DFT results

With DFT-r2SCAN, we obtain for Cu6MnO8 (space group No. 139) an electronic density of states near the Fermi level (within about 0.4 eV) of 0.349 states/eV per atom, a spin polarisation near the Fermi level of 6.95 % and a max. atomic spin moment ms of 3.982 μB.
With BEEF-vdW, we obtain for the Pd4Cu (110) surface (space group No. 139) (7.7 Å thick) an electron work function of 5.27 eV.
With DFT-PBEsol, we obtain for a neutral Ga-on-Sc antisite in YScGa (space group P4/nmm) (24-atom cell) an electronic density of states near the Fermi level (within about 0.4 eV) of 1.193 states/eV per atom.
With DFT (LDA), we obtain for In6AlAs6Sb (space group No. 160) a theoretical HOMO-LUMO gap of 0.000 eV.
Calculations on the CaNi2P4 (010) surface (space group No. 70) (6.9 Å thick) with DFT-r2SCAN yield a surface energy σ of 1.07 J/m^2.
Calculations on a neutral Sc vacancy in YScPd (space group No. 157) (cell size N_atoms = 27) with r²SCAN+D3(BJ)-ATM yield an electronic density of states near the Fermi level (within about 0.4 eV) of 1.012 states/eV per atom.
Calculations on a sheet of CdClI (space group No. 11) (1 layer thick) with HISS yield a theoretical bandgap energy of 4.37 eV.
Calculations on a neutral In antisite on the Y site in Y2Cu3InGa4 (space group No. 115) (30-atom simulation cell, with respect to the elemental phases) with DFT-PBEsol yield a formation energy E_f of 3.23 eV.
Calculations on a sheet of RhSbSe4 (space group No. 12) (1 layer thick) with HSE06+D3 yield an EA of 4.82 eV.
With DFT-PBEsol, we obtain for lanthanum platinum borocarbide (space group No. 139) an electronic density of states near the Fermi level (within about 0.2 eV) of 0.354 states/eV per atom.
With DFT-r2SCAN, we obtain for beta-osmium tetraphosphide a median photon energy of the optical transitions of 4.613 eV.
With MS-B86bl, we obtain for Pb on the Sc site in zircon-type scandium vanadate (space group No. 141) (12.5% Pb-doped) a net magnetic moment of the simulation cell (spin only) of 1 μB and a max. atomic spin moment ms of 0.314 μB.
With DFT-HSE06, we obtain for the NiIn2 (010) surface (space group No. 70) (7.0 Å thick) a theoretical bandgap energy of 0.00 eV.
With r²SCAN+rVV10, we obtain for the Nb2W2Mo (010) surface (space group No. 42) (4.5 Å thick) an electronic density of states near the Fermi level (within about 0.2 eV) of 1.063 states/eV per atom.
With DFT-PBEsol, we obtain for RbCl3 (space group No. 2) (remark: without LO-TO splitting) a highest phonon wavenumber at q = 0 (without LO–TO splitting) of 314 cm⁻¹.
With MACE-MPA-0 (machine-learned potential), we obtain for BaCu2In (space group No. 194) an atomic volume of 25.8 Å^3/atom.